At the HISS level, near-interface Al_Ga in an a-SiO₂/a-InGaZnO₄ stack (z = 2.6 Å into amorphous InGaZnO₄, with z = 0 at interface 1) (remark: one site in one model; shallow levels aren't counted) shows a stable defect charge from VBM to CBM of amorphous InGaZnO₄ of 0.00 e.
At the TASK level, an O vacancy with added H near the interface of amorphous Al2O3 on amorphous InGaZnO4 (5.1 Å into the amorphous Al2O3 from interface 2) (remark: one site in one model; shallow levels aren't counted; the passivant doesn't stay bonded at the defect; includes a wider rearrangement of the stack; its depth differs with its charge) shows a stable defect charge from VBM to CBM of amorphous InGaZnO₄ of 3 e.
At the HSE06 level, oxygen vacancy near the a-HfO₂/a-InGaZnO₄ interface (0.8 Å from interface 1 in a-HfO₂, coordinated by 1 Ga, 2 Hf and 1 Zn) (remark: one site in one model; shallow levels aren't counted; a nearby site is lower; a lower state of another sort isn't counted; includes a wider rearrangement of the stack; a lower structure may be missing) shows a stable defect charge from VBM to CBM of amorphous InGaZnO₄ of 2 e.